{"compound": "trigonal Ga3Al3As5Sb", "space_group": "P3m1, no. 156", "system": "neutral native aluminum interstitial (Al_i), 36 atoms per supercell, pure elements as reference", "method": "PBE+D3(BJ)", "remark": "doubtful: it includes the strain energy of another functional's geometry", "E_form [eV]": 1.97}
{"compound": "tetragonal intermetallic BaAl4(100) surface", "space_group": "I4/mmm, no. 139", "system": "film thickness 9.0 Å", "method": "GGA-PBEsol", "surface energy γ [J m⁻²]": 0.90}